First-principles data

compound, system, functional, remark, result
solid Fe(C10H12O)(CO)3 (C10H12O has SMILES CC(=O)C=CC1=CCCC=C1), "molecular solid, P21/c, 4 f.u. per primitive cell", r2SCAN+rVV10//rev-vdW-DF2, the same calculation in rev-vdW-DF2 missed its lab check on differences between like compounds; melting and decomposition are ignored, log10 vapour pressure (Pa) at 25 °C -4.0; log10 vapour pressure (Pa) at 75 °C -1.0; log10 vapour pressure (Pa) at 125 °C 1.3; log10 vapour pressure (Pa) at 175 °C 3.0; sublimation temperature at 1 Torr vapor pressure 421 K
solid Fe(C11H16N)2 (C11H16N has SMILES c1cc[c-](CN2CCCCC2)c1), "molecular solid, P21/c, 2 f.u. per primitive cell", rev-vdW-DF2, "this method missed its lab check on differences between like compounds; melting and decomposition are ignored; this method overstates metal-organics' vapor pressures, on average over tenfold; a very soft mode may overstate the entropy and pressure; this functional's sublimation energies depend on the pseudopotentials", log10 vapour pressure (Pa) at 25 °C -8.2; log10 vapour pressure (Pa) at 175 °C 0.5; log10 vapour pressure (Pa) at 225 °C 2.2; log10 vapour pressure (Pa) at 275 °C 3.6; sublimation temperature at 1 Torr vapor pressure 494 K
BiF5 in solid form, "chain structure, space group I4/m, 1 formula unit per primitive cell", r2SCAN+rVV10//rev-vdW-DF2, "the same calculation in rev-vdW-DF2 missed its lab check on differences between like compounds; melting and decomposition are ignored; the crystal's bond lengths may be wrong, to judge by measurements", log10 vapour pressure (Pa) at 0 °C -7.4; log10 vapour pressure (Pa) at 25 °C -5.5; log10 vapour pressure (Pa) at 50 °C -3.8; log10 vapour pressure (Pa) at 100 °C -1.3; sublimation temperature at 1 Torr vapor pressure 470 K
solid Ga2(C7H17N2O)2(Me)4 (C7H17N2O has SMILES CN(C)CC([O-])CN(C)C), "molecular crystal, space group P-1, 1 formula unit per primitive cell, hypothetical packing copied from the In analogue, an ordered model of a disordered crystal", r2SCAN+rVV10//rev-vdW-DF2, the same calculation in rev-vdW-DF2 missed its lab check on differences between like compounds; melting and decomposition are ignored, log10 vapour pressure (Pa) at 25 °C -4.3; log10 vapour pressure (Pa) at 75 °C -1.3; log10 vapour pressure (Pa) at 125 °C 1.0; log10 vapour pressure (Pa) at 175 °C 2.8; sublimation temperature at 1 Torr vapor pressure 428 K
solid Fe(C5H4Br)2 (C5H4Br has SMILES Brc1ccc[cH-]1), "molecular crystal, space group P21, 2 formula units per primitive cell", r2SCAN-D4//rev-vdW-DF2, "the same calculation in rev-vdW-DF2 missed its lab check on differences between like compounds; melting and decomposition are ignored; this method overstates metal-organics' vapor pressures, on average over tenfold", log10 vapour pressure (Pa) at 25 °C 1.2; log10 vapour pressure (Pa) at 50 °C 2.4; log10 vapour pressure (Pa) at 100 °C 4.2; log10 vapour pressure (Pa) at 150 °C 5.5; sublimation temperature at 1 Torr vapor pressure 317 K
solid Mn(hfac)2(C3H6O)2 (C3H6O has SMILES CC(C)=O), "molecular crystal, space group Cc, an ordered model of a disordered crystal", PBE0-D4//rev-vdW-DF2, "the same calculation in rev-vdW-DF2 missed its lab check on differences between like compounds; melting and decomposition are ignored; this method overstates metal-organics' vapor pressures, on average over tenfold; a very soft mode may overstate the entropy and pressure", log10 vapour pressure (Pa) at 25 °C -0.9; log10 vapour pressure (Pa) at 75 °C 2.4; log10 vapour pressure (Pa) at 125 °C 4.8; log10 vapour pressure (Pa) at 175 °C 6.7; sublimation temperature at 1 Torr vapor pressure 343 K
solid Os(C5Me5)H5, "molecular solid, space group P21212, 4 formula units in the primitive cell", PBE0-D4//rev-vdW-DF2, "the same calculation in rev-vdW-DF2 missed its lab check on differences between like compounds; melting and decomposition are ignored; this method overstates metal-organics' vapor pressures, on average over tenfold; a very soft mode may overstate the entropy and pressure", log10 vapour pressure (Pa) at 25 °C 1.0; log10 vapour pressure (Pa) at 50 °C 2.1; log10 vapour pressure (Pa) at 100 °C 3.8; log10 vapour pressure (Pa) at 150 °C 5.1; sublimation temperature at 1 Torr vapor pressure 324 K
solid Sn2(OiPr)2Cl2, "molecular solid, P21/c, 2 f.u. per primitive cell", r2SCAN+rVV10//rev-vdW-DF2, the same calculation in rev-vdW-DF2 missed its lab check on differences between like compounds; melting and decomposition are ignored; the molecule's bonding changes as it leaves the crystal, log10 vapour pressure (Pa) at 125 °C 0.1
solid Cu2(C14H25N2O)2 (C14H25N2O has SMILES COC(=NC1CCCCC1)[N-]C1CCCCC1), "molecular solid, P21/c, 2 f.u. per primitive cell", rev-vdW-DF2, "this method missed its lab check on differences between like compounds; melting and decomposition are ignored; this method overstates metal-organics' vapor pressures, on average over tenfold; a very soft mode may overstate the entropy and pressure; this functional's sublimation energies depend on the pseudopotentials", log10 vapour pressure (Pa) at 225 °C 0.4; log10 vapour pressure (Pa) at 275 °C 2.3
solid Hf2(acac)2(OiPr)6, "hypothetical P-1 molecular crystal with the packing of its Zr counterpart, primitive cell with Z = 1", r2SCAN-D4//rev-vdW-DF2, "the same calculation in rev-vdW-DF2 missed its lab check on differences between like compounds; melting and decomposition are ignored; this method overstates metal-organics' vapor pressures, on average over tenfold", log10 vapour pressure (Pa) at 25 °C -2.3; log10 vapour pressure (Pa) at 100 °C 2.7; log10 vapour pressure (Pa) at 150 °C 5.0; log10 vapour pressure (Pa) at 200 °C 6.9; sublimation temperature at 1 Torr vapor pressure 362 K
solid Al2(tmeda)(Me)6, "molecular crystal, space group P21/c, 2 formula units per primitive cell", r2SCAN-D4//rev-vdW-DF2, "the same calculation in rev-vdW-DF2 missed its lab check on differences between like compounds; melting and decomposition are ignored; this method overstates metal-organics' vapor pressures, on average over tenfold", log10 vapour pressure (Pa) at 100 °C 1.4